Simulation summary

Compound, Symmetry, Case, Method, Remark, Magnetic moment per atom [Bohr magnetons per atom]
InCo₂Ta, "Fm3̄m, No. 225", "(110)-oriented surface, 8.6 Å thick film", DFT-PBEsol, -, 0.02
RhCo₄Ru₃, "Pmm2, No. 25", -, DFT-r2SCAN, -, 0.98
Ir₇Fe₅, "Cmmm, No. 65", -, AM05, not the ground state, 0.97
Ga₆Co₅Fe, "Immm, No. 71", "(001)-oriented surface, 6.0 Å thick film", DFT-r2SCAN, -, 0.61
Cu₂Au₈Mn, "C2/m, No. 12", -, HISS, -, 0.41
orthorhombic AlGdO₃, -, -, PBEsol+SOC, -, 1.39
NiFeB₂, "P2₁/m, No. 11", "(010)-oriented surface, 9.0 Å thick film", DFT-PBEsol, -, 0.09
Rb2NiCl5, I4mm, -, vdW-DF2, -, 0.12
CrHfP, "Pnma, No. 62", "(001)-oriented surface, 7.5 Å thick film", DFT-PBEsol, -, 0.00
Al₄RhIr₂Ti, "R3̄m, No. 166", "(112̄0)-oriented surface, 6.4 Å thick film", DFT-r2SCAN, not the ground state, 0.12
MnFeCo5, P2/m, -, SOGGA, doubtful, 1.11
Cu₂Ni₃Ru, "P3m1, No. 156", "(112̄0)-oriented surface, 6.3 Å thick film", DFT-PBEsol, -, 0.35
Al₈Rh₂Fe, -, "(001) slab, about 11 Å thick, orientation given in the ordered crystal's axes, with gallium in place of the outermost aluminum", DFT-HSE06, -, 0.10
RuZn₄O₆, "R3̄c, No. 167", -, DFT-PBEsol, -, 0.18
Au₃V, "Pm3̄m, No. 221", -, DFT-PBEsol, -, 0.85
Al₂FeMn, "Fm3̄m, No. 225", "(110)-oriented surface, 4.1 Å thick film", rev-vdW-DF2+SOC, -, 1.13